We ran r2SCAN meta-GGA on a (211)-oriented NaAu3O4 surface (space group #223) and found that its electron work function is 5.69 eV.